DFT results

formula; case; method; remark; result
Lu-doped polar orthorhombic ZrO2 (Pca2₁) with Lu on 6.25% of cation sites and charge-compensating vacancies on 1.56% of O sites; zero stress, single Zr30Lu2O63 SQS, single domain, axis 1 ∥ long axis, axis 3 ∥ P (fluorite reference); DFT-r2SCAN; not checked against measurements; "elastic constant C11 342 GPa; elastic constant C22 377 GPa; elastic constant C33 377 GPa; elastic constant C23 126 GPa; elastic constant C13 105 GPa; elastic constant C12 136 GPa"
Mg-doped polar orthorhombic Hf0.5Zr0.5O2 (Pca2₁) with Mg on 6.25% of cation sites and charge-compensating vacancies on 3.12% of O sites; film orientation (111), biaxial strain +2%, alloy model: one Hf15Zr15Mg2O62 SQS, domain state: single, tensor axes: 1 = long axis, 3 = P direction from the fluorite reference; r2SCAN+rVV10; not checked against measurements; "elastic constant C11 292 GPa; elastic constant C22 367 GPa; elastic constant C33 376 GPa; elastic constant C23 118 GPa; elastic constant C13 83 GPa; elastic constant C12 106 GPa"
AlN (wurtzite), La content 16.7% of all cation sites, La in alternate (0001) layers only; no external stress, supercell composition Al40La8N48, one polar domain; DFT (LDA); not checked against measurements; "elastic constant C11 274 GPa; elastic constant C12 121 GPa; elastic constant C13 104 GPa; elastic constant C33 309 GPa; elastic constant C44 60 GPa"
La-doped polar orthorhombic Hf0.75Zr0.25O2 (Pca2₁) with La on 6.25% of cation sites and charge-compensating vacancies on 1.56% of O sites; zero stress, single Hf23Zr7La2O63 SQS, single domain, axis 1 ∥ long axis, axis 3 ∥ P (fluorite reference); r2SCAN+rVV10; not checked against measurements; "elastic constant C11 365 GPa; elastic constant C22 371 GPa; elastic constant C33 371 GPa; elastic constant C23 126 GPa; elastic constant C13 113 GPa; elastic constant C12 142 GPa"
wurtzite GaN with Be on 12.5% of the cation sites and Si on 12.5% of the cation sites; stress-free, one quasi-random Ga36Be6Si6N48 cell, single domain; DFT-r2SCAN; not checked against measurements; "elastic constant C11 376 GPa; elastic constant C12 128 GPa; elastic constant C13 94 GPa; elastic constant C33 392 GPa; elastic constant C44 105 GPa"
ZnO (wurtzite), Mg content 25% of all cation sites, Mg in alternate (0001) layers only; no external stress, supercell composition Zn36Mg12O48, one polar domain; DFT-r2SCAN; not checked against measurements; "elastic constant C11 208 GPa; elastic constant C12 122 GPa; elastic constant C13 107 GPa; elastic constant C33 203 GPa; elastic constant C44 42 GPa"
Ca-doped polar orthorhombic ZrO2 (Pca2₁) with Ca on 3.12% of cation sites and charge-compensating vacancies on 1.56% of O sites; film orientation (001), biaxial strain -1%, alloy model: one Zr31CaO63 SQS, domain state: single, tensor axes: 1 = long axis, 3 = P direction from the fluorite reference; DFT-PBEsol; not checked against measurements; "elastic constant C11 383 GPa; elastic constant C22 366 GPa; elastic constant C33 374 GPa; elastic constant C23 133 GPa; elastic constant C13 126 GPa; elastic constant C12 168 GPa"
polar orthorhombic (Pca21) ZrO2 with Y on 12.5% of the cation sites and F on 6.25% of the anion sites; stress-free, one quasi-random Zr28Y4O60F4 cell, single domain, axis 1 the long one and 3 along the polarization as counted from fluorite; DFT (LDA); not checked against measurements; "elastic constant C11 379 GPa; elastic constant C22 374 GPa; elastic constant C33 364 GPa; elastic constant C23 134 GPa; elastic constant C13 128 GPa; elastic constant C12 158 GPa"
wz-AlN:Zn,Sn with 25% Zn and 25% Sn as percentages of all cation sites; zero external stress, random alloy modelled by one Al24Zn12Sn12N48 SQS, no domain walls; DFT-HSE06; not checked against measurements; "elastic constant C11 309 GPa; elastic constant C12 122 GPa; elastic constant C13 98 GPa; elastic constant C33 317 GPa; elastic constant C44 85 GPa"
wz-GaN:Zn,Hf with 16.7% Zn and 16.7% Hf as percentages of all cation sites; (0001)-oriented film at -2% biaxial strain, single Ga32Zn8Hf8N48 special quasirandom structure, monodomain; DFT-PBEsol; not checked against measurements; "elastic constant C11 302 GPa; elastic constant C12 149 GPa; elastic constant C13 120 GPa; elastic constant C33 309 GPa; elastic constant C44 66 GPa"
wurtzite ZnO with S on 4.17% of the anion sites; stress-free, Zn48O46S2 cell, single domain; DFT-r2SCAN; not checked against measurements; "elastic constant C11 204 GPa; elastic constant C12 123 GPa; elastic constant C13 108 GPa; elastic constant C33 218 GPa; elastic constant C44 38 GPa"
wz-GaN:Zn,Mo with 12.5% Zn and 4.17% Mo as percentages of all cation sites; zero external stress, random alloy modelled by one Ga40Zn6Mo2N48 SQS, no domain walls; DFT (LDA); "not checked against measurements; the gap is narrow, which makes responses unsure"; "elastic constant C11 332 GPa; elastic constant C12 136 GPa; elastic constant C13 102 GPa; elastic constant C33 352 GPa; elastic constant C44 84 GPa"
Ce-doped polar orthorhombic HfO2 (Pca2₁) with Ce on 9.38% of cation sites; zero stress, single Hf29Ce3O64 SQS, single domain, axis 1 ∥ long axis, axis 3 ∥ P (fluorite reference); r2SCAN+rVV10; not checked against measurements; "elastic constant C11 385 GPa; elastic constant C22 403 GPa; elastic constant C33 393 GPa; elastic constant C23 138 GPa; elastic constant C13 122 GPa; elastic constant C12 154 GPa"
polar orthorhombic (Pca21) Hf0.5Zr0.5O2 with Ga on 6.25% of the cation sites and compensating vacancies on 1.56% of the O sites; (001) film at 0% biaxial strain, one quasi-random Hf15Zr15Ga2O63 cell, single domain, axis 1 the long one and 3 along the polarization as counted from fluorite; DFT (LDA); not checked against measurements; "elastic constant C11 363 GPa; elastic constant C22 398 GPa; elastic constant C33 399 GPa; elastic constant C23 140 GPa; elastic constant C13 121 GPa; elastic constant C12 153 GPa"
polar orthorhombic (Pca21) Hf0.5Zr0.5O2; film orientation (101), biaxial strain +3%, alloy model: one Hf16Zr16O64 SQS, domain state: single, tensor axes: 1 = long axis, 3 = P direction from the fluorite reference; DFT-r2SCAN; not checked against measurements; "elastic constant C11 104 GPa; elastic constant C22 318 GPa; elastic constant C33 338 GPa; elastic constant C23 62 GPa; elastic constant C13 -10 GPa; elastic constant C12 -27 GPa"
polar orthorhombic (Pca21) HfO2 with Sc on 12.5% of the cation sites and Ta on 12.5% of the cation sites; stress-free, one quasi-random Hf24Sc4Ta4O64 cell, single domain, axis 1 the long one and 3 along the polarization as counted from fluorite; r2SCAN+rVV10; not checked against measurements; "elastic constant C11 389 GPa; elastic constant C22 408 GPa; elastic constant C33 398 GPa; elastic constant C23 130 GPa; elastic constant C13 109 GPa; elastic constant C12 147 GPa"
wurtzite AlN with Mg on 12.5% of the cation sites and Zr on 12.5% of the cation sites, with the dopants confined to every second basal plane; stress-free, Al36Mg6Zr6N48 cell, single domain; DFT-PBEsol; not checked against measurements; "elastic constant C11 304 GPa; elastic constant C12 131 GPa; elastic constant C13 115 GPa; elastic constant C33 261 GPa; elastic constant C44 88 GPa"
Al,W-codoped polar orthorhombic Hf0.5Zr0.5O2 (Pca2₁) with 6.25% Al and 3.12% W on the cation sites; zero stress, single Zr15Hf14Al2WO64 SQS, single domain, axis 1 ∥ long axis, axis 3 ∥ P (fluorite reference); r2SCAN+rVV10; not checked against measurements; "elastic constant C11 316 GPa; elastic constant C22 383 GPa; elastic constant C33 382 GPa; elastic constant C23 124 GPa; elastic constant C13 87 GPa; elastic constant C12 116 GPa"
Pca2_1 ZrO2:(Y,Sc) with 3.12% Y and 3.12% Sc on the cation sublattice and 1.56% charge-compensating V_O on the O sublattice; zero stress, single Zr30YScO63 SQS, single domain, axis 1 ∥ long axis, axis 3 ∥ P (fluorite reference); DFT-r2SCAN; not checked against measurements; "elastic constant C11 341 GPa; elastic constant C22 375 GPa; elastic constant C33 376 GPa; elastic constant C23 126 GPa; elastic constant C13 104 GPa; elastic constant C12 135 GPa"
Y-doped polar orthorhombic Hf0.25Zr0.75O2 (Pca2₁) with Y on 12.5% of cation sites and charge-compensating vacancies on 3.12% of O sites; zero stress, single Zr21Hf7Y4O62 SQS, single domain, axis 1 ∥ long axis, axis 3 ∥ P (fluorite reference); DFT-HSE06; "not checked against measurements; a more distorted form of the stress-free polar phase is lower"; "elastic constant C11 332 GPa; elastic constant C22 387 GPa; elastic constant C33 379 GPa; elastic constant C23 131 GPa; elastic constant C13 104 GPa; elastic constant C12 134 GPa"
wurtzite GaN with In on 41.7% of the cation sites; stress-free, one quasi-random Ga28In20N48 cell, single domain; DFT-PBEsol; not checked against measurements; "elastic constant C11 275 GPa; elastic constant C12 117 GPa; elastic constant C13 93 GPa; elastic constant C33 299 GPa; elastic constant C44 69 GPa"
Sc-doped polar orthorhombic HfO2 (Pca2₁) with Sc on 12.5% of cation sites and charge-compensating vacancies on 3.12% of O sites; film orientation (111), biaxial strain 0%, alloy model: one Hf28Sc4O62 SQS, domain state: single, tensor axes: 1 = long axis, 3 = P direction from the fluorite reference; DFT (LDA); not checked against measurements; "elastic constant C11 393 GPa; elastic constant C22 401 GPa; elastic constant C33 398 GPa; elastic constant C23 138 GPa; elastic constant C13 127 GPa; elastic constant C12 161 GPa"
wurtzite-type ZnO with magnesium substituted on 4.17% of the cation sites; zero external stress, random alloy modelled by one Zn46Mg2O48 SQS, no domain walls; DFT-HSE06; not checked against measurements; "elastic constant C11 212 GPa; elastic constant C12 120 GPa; elastic constant C13 104 GPa; elastic constant C33 217 GPa; elastic constant C44 43 GPa"
wurtzite-type AlN with indium substituted on 8.33% of the cation sites; (0001)-oriented film at -1% biaxial strain, single Al44In4N48 special quasirandom structure, monodomain; r2SCAN+rVV10; not checked against measurements; "elastic constant C11 404 GPa; elastic constant C12 152 GPa; elastic constant C13 109 GPa; elastic constant C33 400 GPa; elastic constant C44 109 GPa"
polar orthorhombic (space group No. 29, Pca2_1) HfO2 containing V on 12.5% of cation sites and compensating cation-site vacancies on 3.12% of cation sites; zero stress, single Hf27V4O64 SQS, single domain, axis 1 ∥ long axis, axis 3 ∥ P (fluorite reference); DFT-r2SCAN; not checked against measurements; "elastic constant C11 235 GPa; elastic constant C22 340 GPa; elastic constant C33 330 GPa; elastic constant C23 116 GPa; elastic constant C13 59 GPa; elastic constant C12 101 GPa"
Ba-doped polar orthorhombic HfO2 (Pca2₁) with Ba on 3.12% of cation sites and charge-compensating vacancies on 1.56% of O sites; film orientation (001), biaxial strain -3%, alloy model: one Hf31BaO63 SQS, domain state: single, tensor axes: 1 = long axis, 3 = P direction from the fluorite reference; DFT-r2SCAN; not checked against measurements; "elastic constant C11 469 GPa; elastic constant C22 385 GPa; elastic constant C33 421 GPa; elastic constant C23 153 GPa; elastic constant C13 144 GPa; elastic constant C12 205 GPa"
wz-GaN:Mg,W with 25% Mg and 8.33% W as percentages of all cation sites; zero external stress, random alloy modelled by one Ga32Mg12W4N48 SQS, no domain walls; DFT-r2SCAN; not checked against measurements; "elastic constant C11 271 GPa; elastic constant C12 109 GPa; elastic constant C13 89 GPa; elastic constant C33 272 GPa; elastic constant C44 75 GPa"
polar orthorhombic (Pca21) Hf0.5Zr0.5O2 with Ti on 12.5% of the cation sites; stress-free, one quasi-random Hf14Zr14Ti4O64 cell, single domain, axis 1 the long one and 3 along the polarization as counted from fluorite; r2SCAN+rVV10; not checked against measurements; "elastic constant C11 297 GPa; elastic constant C22 380 GPa; elastic constant C33 369 GPa; elastic constant C23 110 GPa; elastic constant C13 66 GPa; elastic constant C12 104 GPa"
wurtzite-type Al0.75Sc0.25N with gallium substituted on 8.33% of the cation sites; (0001)-oriented film at +3% biaxial strain, single Al32Sc12Ga4N48 special quasirandom structure, monodomain; DFT-PBEsol; not checked against measurements; "elastic constant C11 280 GPa; elastic constant C12 122 GPa; elastic constant C13 122 GPa; elastic constant C33 159 GPa; elastic constant C44 113 GPa"
wurtzite-type Al0.67Sc0.33N with gadolinium substituted on 16.7% of the cation sites; zero external stress, random alloy modelled by one Al24Sc16Gd8N48 SQS, no domain walls; DFT-PBEsol; not checked against measurements; "elastic constant C11 239 GPa; elastic constant C12 143 GPa; elastic constant C13 126 GPa; elastic constant C33 158 GPa; elastic constant C44 86 GPa"
wurtzite Zn0.67Mg0.33O with Y on 12.5% of the cation sites and compensating vacancies on 6.25% of the cation sites; stress-free, one quasi-random Zn23Mg16Y6O48 cell, single domain; DFT-r2SCAN; not checked against measurements; "elastic constant C11 151 GPa; elastic constant C12 94 GPa; elastic constant C13 81 GPa; elastic constant C33 143 GPa; elastic constant C44 39 GPa"
O-substituted wurtzite Al0.75Sc0.25N (anion-site fraction 6.25%) with compensating cation vacancies (cation-site fraction 2.08%); (0001)-oriented film at -1% biaxial strain, single Al35Sc12N45O3 special quasirandom structure, monodomain; DFT (LDA); not checked against measurements; "elastic constant C11 321 GPa; elastic constant C12 159 GPa; elastic constant C13 129 GPa; elastic constant C33 259 GPa; elastic constant C44 91 GPa"